When an Au interstitial (Au_i) in monoclinic HfO2 (P21/c) (net spin 1 μB at charge +2 and 0 μB at charge +1) is calculated with HSE06 (remark: one charge is never the lowest (negative U); the host also self-traps holes; such energies were too low in their lab check), the vertical emission energy for radiative capture of a hole by the defect in charge state +1 is 0.34 eV and the vertical optical ionization energy, hole to the valence band, initial charge state +2 is 3.84 eV.
When Mo on Si's site in Si2ON2 (Cmc21) is calculated with DD-RSH-CAM, the full width at half maximum of the emission band at 300 K for electron capture at charge +1 is 0.81 eV.
When the reaction HfCl4 → HfCl4* (between the inhibitors) at a full inhibitor layer of pivalic acid (bound by tBuCOOH → C5H9O2* + ½ H2; 3.8 per nm²), less one molecule per cell, on Ru (0001), bare (1.57 nm² cell, gas at 10 Pa) is calculated with transition-state theory on rev-vdW-DF2//r²SCAN+rVV10 (remark: not checked against measurements; from a constrained structure, not a true saddle; other bonds change too; the inhibitors move aside, over an unknown barrier; the top may be a constrained point on the way into the layer; with estimated vibrations), the log10 of the net turnover frequency in s⁻¹ at 150 °C, neglecting competing reactions is -4.4, the log10 of the net turnover frequency in s⁻¹ at 250 °C, neglecting competing reactions is -3.5 and the log10 of the net turnover frequency in s⁻¹ at 350 °C, neglecting competing reactions is -2.9.
When a pair of neutral S and Zn atoms in vacuum (lowest electronic state found, classical scattering by the repulsive part of the potential, by centre-of-mass energy) is calculated with scalar-relativistic ωB97M-V (remark: not checked against measurements), the transport cross-section σtr at E = 100 eV is 3.05 Å², the transport cross-section σtr at E = 300 eV is 1.82 Å², the transport cross-section σtr at E = 1000 eV is 0.959 Å² and the transport cross-section σtr at E = 3000 eV is 0.453 Å².
When an O atom (bonded to 1 In, 1 Ga and 1 Zn; 3.93 Å from the defect) at an O vacancy holding two H (charge +2; as one H on metal and a hydroxyl; the missing O was bonded to 1 In and 2 Ga; nearest metals Ga at 2.0 Å, In at 2.0 Å, Ga at 2.5 Å, Zn at 3.5 Å and Ga at 3.5 Å) in In-Ga-Zn oxide (amorphous, 2:3:1 metal atomic ratio) is calculated with HSE06 on r²SCAN geometries (remark: such values missed their lab check; a learned potential made the glass), the ¹⁷O quadrupolar coupling constant C_Q is 6.10 MHz.
When one Sb atom on free-standing monolayer 1T-PtSe2 with one Se vacancy in the upper face is calculated with RPBE on r²SCAN+rVV10 geometries (remark: the same calculation in r2SCAN+rVV10 missed its lab check; may not be converged), the −ΔE_ads at the most stable site, relative to the free atom is 2.76 eV, the transition-state energy relative to the isolated atom, for passage through the sheet is 0.04 eV, the energy at the most stable site relative to an adatom on the pristine sheet is -2.34 eV and the relative energy of the pass-through transition state (zero: adatom on pristine sheet) is 0.46 eV.
We ran ωB97M(2)//PBE0-D3(BJ) on the gas-phase reaction Sn(tBu)(NMe2)3 + H2O → Sn(NMe2)3(OH) + isobutane (remark: not checked against measurements) and found that its enthalpy of reaction at 298 K is -52.3 kJ/mol.
We ran PW6B95-D3(BJ)//ωB97X-D3(BJ) on the homogeneous gas-phase protolytic reaction between WF6 and H2O2 producing W(OOH)F5 and HF (remark: the same calculation in ωB97M-V missed its lab check on activation energies) and found that its activation enthalpy at 298 K relative to the separated reactants on the singlet surface is 74.3 kJ/mol.
We ran LC-ωPBE-D3(BJ)/SMD//B3LYP-D4 on the Si–O bond-breaking reaction of water with SiF3-OSiH3 (a cluster mimicking SiO2) promoted by F⁻(aq) (3 further explicit waters, etchant at 1 mol/L, associative path) (remark: this method missed its lab check; in ωB97M-V/SMD it lies below a neighboring minimum, so is no barrier from that side) and found that its TS3 Gibbs energy vs. free reactants (2 H transfers, 25 °C) is 1.2 kJ/mol and its free energy at 25 °C of the 5th transition state, with 3 H transfers, taking the separated reactants as zero is 18.4 kJ/mol.
When polar orthorhombic (Pca21) ZrO2 with Ca on 3.12% of the cation sites and compensating vacancies on 1.56% of the O sites (clamped to the polar phase's (111) plane at +1% biaxial strain, in its own lowest orientation, one quasi-random Zr31CaO63 cell) is calculated with r²SCAN+rVV10 (remark: not checked against measurements), the energy above the polar Pca2_1 film is 0.0 meV per formula unit.
When surface decomposition of WO2Cl* to WOCl* + O* on the Si termination of tetragonal-phase WSi2(112) is calculated with optB88-vdW//rev-vdW-DF2 (remark: this method puts whole depositions too far uphill; the surface itself rearranges), the ΔE_rxn (species adsorbed separately) is 0.03 eV.
We ran harmonic transition-state theory on r²SCAN+rVV10//rev-vdW-DF2 on hydrogen loss from adsorbed SiH2Cl (SiH2Cl* → SiHCl* + H*) on the Mo/Si-terminated (110) slab of tetragonal MoSi2 (remark: the same calculation in rev-vdW-DF2 missed its lab check on barriers) and found that its log10 of the forward rate constant in s⁻¹ at 200 °C is 10.9, its log10 of the forward rate constant in s⁻¹ at 300 °C is 11.3, its log10 of the forward rate constant in s⁻¹ at 400 °C is 11.6 and its 300 °C reverse rate constant per site at unit coverages, log10(k/s⁻¹) is 8.9.